When bromine incorporated on the oxygen sublattice (Br_O) in zinc silicate phase II (site fraction 1/16) is calculated with r²SCAN+D4, the substitution energy is 5.5 eV.
We ran DFT-PBEsol on Sn substituting for In in Mg2La3In [C2/m] (1 in 4) and found that its substitution energy is -0.6 eV.
When selenium incorporated on the chlorine sublattice (Se_Cl) in BaH2O7Cl2 [C2/c] (site fraction 1/4) is calculated with r²SCAN+D4, the substitution energy is -1.6 eV.
When Mn substituting for Ni in Mg2Sc3Ni3 [P63/mcm] (1 in 12) is calculated with MACE-MPA-0 (machine-learned potential), the substitution energy is 1.4 eV.
We ran DFT (LDA) on silicon incorporated on the arsenic sublattice (Si_As) (site 4 of 4) in GaAl4PAs4 [P1] (site fraction 1/12) (remark: doubtful: it includes the strain energy of another functional's geometry) and found that its substitution energy is 2.1 eV.
When Sn substituting for In in La2Pd4InAl [P-3m1] (1 in 4) is calculated with OFR2 (remark: doubtful: it includes the strain energy of another functional's geometry), the substitution energy is -0.1 eV.
We ran DFT (LDA) on V substituting for Ta in TaCoSi [F-43m] (1 in 8) (remark: doubtful: it includes the strain energy of another functional's geometry) and found that its substitution energy is 0.4 eV.
We ran SG4 on silicon incorporated on the germanium sublattice (Si_Ge) in Cu2CdGeS4 (copper cadmium germanium sulfide) [I-42m] (site fraction 1/4) and found that its substitution energy is -0.8 eV.
We ran r²SCAN+D3(BJ)-ATM on titanium incorporated on the scandium sublattice (Ti_Sc) (14-fold site) in Mg4Sc3Ag [P4/mmm] (site fraction 1/12) (remark: doubtful: the cells may be in different spin or electronic states, so their differences needn't come from the stated change) and found that its substitution energy is 0.4 eV.
We ran hybrid DFT (HSE06) on Rh substituting for W in WP2 [Cmc21] (1 in 12) and found that its substitution energy is 0.4 eV.
We ran DFT (r2SCAN) on bismuth incorporated on the tellurium sublattice (Bi_Te) (site 5 of 6) in Cd3Zn5Te8 [Pmm2] (site fraction 1/16) (remark: doubtful) and found that its substitution energy is 2.0 eV.
We ran PET-OMat-S (machine-learned potential) on indium incorporated on the tin sublattice (In_Sn) in Pd7Sn [Fm-3m] (site fraction 1/4) and found that its substitution energy is 0.3 eV.
We ran DFT-PBEsol on gold incorporated on the tin sublattice (Au_Sn) in Sn2TiO4 [P4_2/mbc] (site fraction 1/8) and found that its substitution energy is 2.5 eV.
When tin incorporated on the antimony sublattice (Sn_Sb) in NiAs-type cobalt monoantimonide (site fraction 1/16) is calculated with PET-MAD-S 1.6 (machine-learned potential), the substitution energy is 0.3 eV.
When arsenic incorporated on the oxygen sublattice (As_O) in Ca3SiO [Imma] (site fraction 1/6) is calculated with hybrid DFT (HSE06) (remark: doubtful: it includes the strain energy of another functional's geometry), the substitution energy is 6.6 eV.
We ran optB88-vdW on hafnium incorporated on the zirconium sublattice (Hf_Zr) in Zr4FeCo [I422] (site fraction 1/16) (remark: doubtful: it includes the strain energy of another functional's geometry) and found that its substitution energy is -0.1 eV.
When scandium incorporated on the zirconium sublattice (Sc_Zr) (site 1 of 3) in HfZr3S7Se [P3m1] (site fraction 1/9) is calculated with r²SCAN+D3(BJ), the substitution energy is 0.7 eV.
When gold incorporated on the tin sublattice (Au_Sn) in Ag2SnSiTe4 [Fmm2] (site fraction 1/4) is calculated with MACE-MPA-0 (machine-learned potential), the substitution energy is 0.1 eV.
We ran DFT-PBEsol on W substituting for Mo in MoFeIr6 [P4/mmm] (1 in 4) (remark: not the ground state) and found that its substitution energy is -0.1 eV.
When sulfur incorporated on the selenium sublattice (S_Se) (site 1 of 2) in BPSe4 [P222] (site fraction 1/32) is calculated with MACE-MPA-0 (machine-learned potential) (remark: doubtful: it includes the strain energy of another functional's geometry), the substitution energy is -0.3 eV.
We ran SOGGA on Ga substituting for Cd (next to 3 S and 1 Se) in Cd2Zn3SSe4 [R3m] (1 in 8) (remark: doubtful) and found that its substitution energy is 0.9 eV.
When Nb substituting for Ta (site 3 of 3) in HfTa3C3 [R3m] (1 in 12) is calculated with DFT (r2SCAN), the substitution energy is 0.1 eV.
We ran optB88-vdW on indium incorporated on the silicon sublattice (In_Si) in Y6Si2SbTe3 [P-1] (site fraction 1/6) (remark: doubtful: it includes the strain energy of another functional's geometry) and found that its substitution energy is 1.4 eV.
We ran r²SCAN+SOC on antimony incorporated on the tin sublattice (Sb_Sn) (5-fold site) in SrRh2Sn2 [Cmme] (site fraction 1/12) (remark: doubtful: it includes the strain energy of another functional's geometry) and found that its substitution energy is -0.3 eV.